DFT results

r2SCAN+rVV10 predicts that CePuBr5 [P21/m] has a ⟨V_Bader⟩(Ce) of 21.7 Å^3, a ⟨V_Bader⟩(Pu) of 22.9 Å^3 and a ⟨V_Bader⟩(Br) of 34.6 Å^3.
r2SCAN+rVV10 predicts that RbTl2HgBr5 [I4/mcm] has a ⟨V_Bader⟩(Rb) of 28.3 Å^3, a ⟨V_Bader⟩(Tl) of 29.5 Å^3, a ⟨V_Bader⟩(Hg) of 24.5 Å^3 and a ⟨V_Bader⟩(Br) of 36.1 Å^3.
r2SCAN+U predicts that CaEu2Cu2O6 [C2/c] has a ⟨V_Bader⟩(Ca) of 11.3 Å^3, a ⟨V_Bader⟩(Eu) of 14.7 Å^3, a ⟨V_Bader⟩(Cu) of 10.2 Å^3 and a ⟨V_Bader⟩(O) of 12.7 Å^3.
r²SCAN predicts that La6Si2Sb [Immm] has a ⟨V_Bader⟩(La) of 29.4 Å^3, a ⟨V_Bader⟩(Si) of 28.6 Å^3 and a ⟨V_Bader⟩(Sb) of 43.7 Å^3.
r²SCAN predicts that NbWIr2 [Pmmm] has a ⟨V_Bader⟩(Nb) of 12.2 Å^3, a ⟨V_Bader⟩(W) of 13.6 Å^3 and a ⟨V_Bader⟩(Ir) of 17.8 Å^3.
r²SCAN predicts that Ba(AsF6)F [P-1] has a ⟨V_Bader⟩(Ba) of 24.2 Å^3, a ⟨V_Bader⟩(As) of 5.0 Å^3 and a ⟨V_Bader⟩(F) of 13.9 Å^3.
r²SCAN predicts that Y3ScRu8 [R3m] has a ⟨V_Bader⟩(Y) of 14.2 Å^3, a ⟨V_Bader⟩(Sc) of 11.1 Å^3 and a ⟨V_Bader⟩(Ru) of 19.2 Å^3.
r²SCAN gives NiPt8Au2 [C2/m] a ⟨V_Bader⟩(Ni) of 9.8 Å^3, a ⟨V_Bader⟩(Pt) of 15.9 Å^3 and a ⟨V_Bader⟩(Au) of 15.9 Å^3.
r²SCAN predicts that K2UHfN4 [P2/m] has a ⟨V_Bader⟩(K) of 18.5 Å^3, a ⟨V_Bader⟩(U) of 15.4 Å^3, a ⟨V_Bader⟩(Hf) of 11.4 Å^3 and a ⟨V_Bader⟩(N) of 15.7 Å^3.
r2SCAN+rVV10 gives SrBiAlS4 [P21/m] a ⟨V_Bader⟩(Sr) of 19.2 Å^3, a ⟨V_Bader⟩(Bi) of 21.9 Å^3, a ⟨V_Bader⟩(Al) of 4.8 Å^3 and a ⟨V_Bader⟩(S) of 31.0 Å^3.
r²SCAN gives Sr2Rh2ZnGa [Ibam] a ⟨V_Bader⟩(Sr) of 21.2 Å^3, a ⟨V_Bader⟩(Rh) of 31.3 Å^3, a ⟨V_Bader⟩(Zn) of 15.6 Å^3 and a ⟨V_Bader⟩(Ga) of 15.4 Å^3.
r2SCAN+U gives Mn7Ti(PO4)12 [P1] a ⟨V_Bader⟩(Mn) of 6.5 Å^3, a ⟨V_Bader⟩(Ti) of 6.8 Å^3, a ⟨V_Bader⟩(P) of 2.7 Å^3 and a ⟨V_Bader⟩(O) of 14.5 Å^3.
r²SCAN gives RuIr4Ga5 [P4/mmm] a ⟨V_Bader⟩(Ru) of 15.8 Å^3, a ⟨V_Bader⟩(Ir) of 18.0 Å^3 and a ⟨V_Bader⟩(Ga) of 9.9 Å^3.
r²SCAN gives La2Mn2C3 [C2/m] a ⟨V_Bader⟩(La) of 20.4 Å^3, a ⟨V_Bader⟩(Mn) of 10.1 Å^3 and a ⟨V_Bader⟩(C) of 13.8 Å^3.
r2SCAN+U gives KV(HPO3)2 [Cmc21] a ⟨V_Bader⟩(K) of 20.1 Å^3, a ⟨V_Bader⟩(V) of 7.9 Å^3, a ⟨V_Bader⟩(H) of 8.4 Å^3, a ⟨V_Bader⟩(P) of 3.6 Å^3 and a ⟨V_Bader⟩(O) of 15.8 Å^3.
r2SCAN+rVV10 gives Ba4Bi2O [I4mm] a ⟨V_Bader⟩(Ba) of 30.0 Å^3, a ⟨V_Bader⟩(Bi) of 61.0 Å^3 and a ⟨V_Bader⟩(O) of 17.5 Å^3.
r²SCAN gives Zr2ZnGa2 [C2/m] a ⟨V_Bader⟩(Zr) of 16.4 Å^3, a ⟨V_Bader⟩(Zn) of 16.7 Å^3 and a ⟨V_Bader⟩(Ga) of 20.2 Å^3.
r2SCAN+U predicts that beta-Co2As2O7 [C2/m] has a ⟨V_Bader⟩(Co) of 10.1 Å^3, a ⟨V_Bader⟩(As) of 7.1 Å^3 and a ⟨V_Bader⟩(O) of 13.9 Å^3.
r²SCAN gives Sc8CoAg2 [Cm] a ⟨V_Bader⟩(Sc) of 17.1 Å^3, a ⟨V_Bader⟩(Co) of 31.0 Å^3 and a ⟨V_Bader⟩(Ag) of 36.2 Å^3.
r2SCAN+U gives quadruple perovskite CeCu3Fe4O12 [Im-3] a ⟨V_Bader⟩(Ce) of 14.6 Å^3, a ⟨V_Bader⟩(Cu) of 9.4 Å^3, a ⟨V_Bader⟩(Fe) of 7.2 Å^3 and a ⟨V_Bader⟩(O) of 10.9 Å^3.
r²SCAN gives Mg7Au2Sn [I4/mmm] a ⟨V_Bader⟩(Mg) of 7.9 Å^3, a ⟨V_Bader⟩(Au) of 53.5 Å^3 and a ⟨V_Bader⟩(Sn) of 54.7 Å^3.
r²SCAN gives CrCo4Ga3 [P4/mmm] a ⟨V_Bader⟩(Cr) of 10.0 Å^3, a ⟨V_Bader⟩(Co) of 12.1 Å^3 and a ⟨V_Bader⟩(Ga) of 11.5 Å^3.
r2SCAN+rVV10 predicts that C12H13BF2O4 [P-1] has a ⟨V_Bader⟩(C) of 9.4 Å^3, a ⟨V_Bader⟩(H) of 6.5 Å^3, a ⟨V_Bader⟩(B) of 1.1 Å^3, a ⟨V_Bader⟩(O) of 14.5 Å^3 and a ⟨V_Bader⟩(F) of 15.8 Å^3.
r²SCAN predicts that PtAgZn6 [P-6m2] has a ⟨V_Bader⟩(Pt) of 20.7 Å^3, a ⟨V_Bader⟩(Ag) of 17.4 Å^3 and a ⟨V_Bader⟩(Zn) of 12.7 Å^3.